| formula | space group | functional | calculated band gap [eV] | observed |
|---|---|---|---|---|
| ZrAl | P$\bar{3}$m1 | hybrid DFT (HSE06) | 0.0 | ZrAl (Cmcm): band gap 0 eV (metallic, no gap) |